Simulation summary

DFT-PBEsol gives a neutral Hf vacancy in HfTa2MoC4 (I-4m2) (32-atom cell) an electronic density of states near the Fermi level (within about 0.4 eV) of 0.265 states/eV per atom.

optPBE-vdW predicts that a neutral Nb vacancy in Ba<sub>3</sub>ScNb<sub>2</sub>O<sub>9</sub> (P-3m1) (30 atoms/cell) has an electronic density of states near the Fermi level (within about 0.4 eV) of 0.687 states/eV per atom.